Computed values

tetragonal MnRh4In3 (P4/mmm) by r2SCAN + spin-orbit coupling => magnetocrystalline anisotropy constant -0.21 MJ/m³, anisotropy energy E_ani -0.17 meV per magnetic atom, total spin magnetisation (μ₀M_spin) 0.43 T
monoclinic CuPuCl4 (C2/c) by r2SCAN+rVV10 => volume 27.0 Å^3/atom
orthorhombic LaCo2Zn (Pmma) by r2SCAN => average net Bader charge per La atom 1.29 e, average net Bader charge per Co atom -0.33 e, average net Bader charge per Zn atom -0.63 e
Pt6SnSb (P4/mmm) by r2SCAN => interband part of Im ε(ω) at a photon energy of 3 eV 20, interband part of Im ε(ω) at a photon energy of 5 eV 9.8
tetragonal Sc3NiRh2 (P4/mmm) by r2SCAN => Drude plasma frequency 4.64 eV, r.m.s. Fermi speed 5.35 ×10⁵ m/s, λ × ρ0 13.1 ×10⁻¹⁶ Ω m², lowest plasma frequency ωp 3.79 eV, largest principal plasma frequency 5.98 eV, electrical resistivity times electron mean free path (ρ·λ) for transport along the best axis 8.47 ×10⁻¹⁶ Ω m²
TiCoNiAl (F-43m) by r2SCAN => E_form -0.63 eV per atom
monoclinic K3NaZr2Te6 (C2/m) by r2SCAN+rVV10 => minimum zirconium–tellurium bond distance d_min 2.93 angstrom, minimum sodium–tellurium bond distance d_min 3.15 angstrom, minimum potassium–tellurium bond distance d_min 3.35 angstrom
tetragonal Hf4NbZn3 (P4/mmm) by r2SCAN (remark: elastically unstable) => elastic stiffness constant C11 126 GPa, elastic stiffness constant C12 143 GPa, elastic stiffness constant C13 109 GPa, elastic stiffness constant C33 142 GPa, elastic stiffness constant C44 81.4 GPa, elastic stiffness constant C66 73.0 GPa
orthorhombic Ag2NiPO4 (Pmn2_1) by r2SCAN+U => Drude plasma frequency 2.65 eV, r.m.s. Fermi speed 6.15 ×10⁵ m/s, λ × ρ0 43.3 ×10⁻¹⁶ Ω m², lowest plasma frequency ωp 0.60 eV, largest principal plasma frequency 3.36 eV, electrical resistivity times electron mean free path (ρ·λ) for transport along the best axis 27.3 ×10⁻¹⁶ Ω m²
triclinic C15H18N2O4 (P-1) by r2SCAN+rVV10 => n-type DOS effective mass 6.7 mₑ, effective conduction band density of states (300 K) 4.3e+20 per cm³, gap to the next-higher conduction band 0.05 eV, effective hole mass 5.3 mₑ, density of states effective mass of holes 3.9 mₑ, hole effective density of states (Nv) at 300 K 2e+20 per cm³
tetragonal Sr2NiZn4Ga3 (P-4m2) by r2SCAN => Ga 4p orbital occupancy per atom 3.3, band center ε_4p − EF of occupied Ga states -2.30 eV
rhombohedral CaLa4Mg2 (R-3m) by r2SCAN => elastic stiffness constant C11 52.1 GPa, elastic stiffness constant C12 19.9 GPa, elastic stiffness constant C13 10.8 GPa, elastic stiffness constant C33 64.0 GPa, elastic stiffness constant C44 12.3 GPa, elastic stiffness constant C14 6.9 GPa
tetragonal Hf2NbZn3 (P4/mmm) by r2SCAN => average net Bader charge per Hf atom 1.14 e, average net Bader charge per Nb atom 0.51 e, average net Bader charge per Zn atom -0.93 e
orthorhombic La4CoNi3 (Pmm2) by r2SCAN => E_form -0.16 eV per atom
orthorhombic LaCo2Al3 (Cmcm) by r2SCAN => DOS at EF 0.35 per eV per atom
trigonal LiTbTe2 (P-3m1) by r2SCAN+rVV10 => E(VB) − E(VB−1) 0.00 eV
rhombohedral Hf2S3 (R-3) by r2SCAN => average net Bader charge per Hf atom 1.94 e, average net Bader charge per S atom -1.29 e
monoclinic Ta3CS3 (P2_1/m) by r2SCAN => Fermi-level DOS projected onto Ta 5d orbitals (per eV per Ta atom) 0.47, Fermi-level DOS projected onto C 2p orbitals (per eV per C atom) 0.048, Fermi-level DOS projected onto S 3p orbitals (per eV per S atom) 0.10
tetragonal MgAu8 (I4/mmm) by r2SCAN => Au 5d orbital occupancy per atom 9.8, band center ε_5d − EF of occupied Au states -4.50 eV
Sc8Ni2Au (C2/m) by r2SCAN => average net Bader charge per Sc atom 0.93 e, average net Bader charge per Ni atom -2.52 e, average net Bader charge per Au atom -2.42 e
Cs2HgSnCl6 (Fm-3m) by r2SCAN+rVV10 => electron effective mass 0.24 mₑ
NpPu2F11 (Ibam) by r2SCAN+U => local magnetic moment on Np 2.67 μB, local magnetic moment on Pu 3.94 μB
orthorhombic Ta3CAs (Cmcm) by r2SCAN => real dielectric function ε1(633 nm) -1.2, ε2 at 633 nm 16
rhombohedral Y3TiNi8 (R3m) by r2SCAN => volume 14.4 Å^3/atom
cubic MgVRh2 (Fm-3m) by r2SCAN => bare Drude plasma energy 2.52 eV, lowest plasmon frequency 8.66 eV, solar energy absorption of an opaque layer 41 %, luminous transmittance T_lum for a 10 nm thin film 19 %, mean imaginary part of the interband dielectric function from 800 to 2500 nm 44
tetragonal SrAuGa6 (P4/mmm) by r2SCAN => bulk modulus B0 67 GPa
Ti(TeO3)2 (P21/c) by r2SCAN => electron effective mass 1.10 mₑ
orthorhombic Mn4AlGe (Pmc2_1) by r2SCAN => DOS at EF 0.68 per eV per atom
Tl3PmSm2S6 (C2/m) by r2SCAN+rVV10 => electron m* (∥ b) 0.59 mₑ, electron effective mass along a 0.60 mₑ, electron effective mass perpendicular to the ab plane 8.4 mₑ
triclinic RbNa2MnCl6 (P1) by HSE06 => computed E_gap 1.72 eV
monoclinic Rb3NpPu2Te6 (C2/m) by r2SCAN+rVV10 => minimum plutonium–tellurium bond distance d_min 3.16 angstrom, minimum neptunium–tellurium bond distance d_min 3.17 angstrom, minimum rubidium–tellurium bond distance d_min 3.63 angstrom
ZrPd6Pt2 (C2/m) by r2SCAN => bare Drude plasma energy 3.64 eV, minimum unscreened plasma energy over polarizations 3.21 eV, lowest plasmon frequency 8.53 eV, −ε1/ε2 at 633 nm 0.42, solar energy absorption of an opaque layer 34 %, luminous transmittance T_lum for a 10 nm thin film 21 %